[AM05] tetragonal BaAuNiAs₂ (space group I-4m2): average DOS within approximately ±0.2 eV of the Fermi level = 0.567 states/eV per atom
[PET-OMat-S (machine-learned potential)] cubic VPtAl (space group F-43m): ω_max(Γ) of the simulation cell = 340.0 cm^-1
[vdW-DF3-opt2] rhombohedral GeSb₂Te₄ (space group R3m), +2% (0001) biaxial strain: lowest ω_opt(Γ) (< 0 if imaginary) = 39.18 cm^-1
[DFT (PBEsol)] Ba2Er2O5 (space group C2/m), +2.25% biaxial strain in the (010) plane, other dimensions held: largest atomic spin magnetic moment = 2.851 Bohr magnetons, E(ε) − E(0) = 12.01 meV atom⁻¹, avg. in-plane stress (+ = tension) = 4.447 GPa
[r²SCAN+SOC] tetragonal LaCu₂GaGe (space group I4mm): average volume per atom = 18.2 Å³/atom
[DFT (r2SCAN)] Rb4AuI2Cl (space group P2/m): a-axis length = 8.683 angstrom, unit-cell edge length b = 5.007 angstrom, cell parameter along the c axis = 8.703 angstrom, mass per unit volume = 3.852 g/cm3, ⟨dNN⟩ = 3.478 angstrom, interaxial angle β in the conventional cell = 109.4 degrees
[WC] hexagonal HfTa₂ (space group P-62m): average DOS within approximately ±0.2 eV of the Fermi level = 1.482 states/eV per atom
[DFT (PBEsol)] tetragonal ScZrCoZn (space group P4mm), strained +3% in shear between [001] and [100]: magnetic moment = 0.12 μB/atom